Computed values

transition-state theory on r²SCAN+rVV10 gives the reaction Si-Si + HF → Si-F + H-Si of one molecule with one Si-Si bond in hydrogenated amorphous silicon, with 10% H (modelled as H12Si108) (at one 2.45 Å bond picked for a low transition state, with the attacked Si bonded to 4 Si, and the leaving Si to 4 Si at angles of 102°, 114° and 118° to the bond) (remark: not checked against measurements; a learned potential made the glass; other bonds change too; some cells of the glass have a lower form; the highest of 4 saddles; a higher saddle may lie on the way; no tunnelling or back reaction) a log10 of the rate per bond in s⁻¹ (in equilibrium with the gas at 1 bar, 400 °C) of 2.4 and a log10 of the rate per bond in s⁻¹ (in equilibrium with the gas at 1 bar, 900 °C) of 4.1.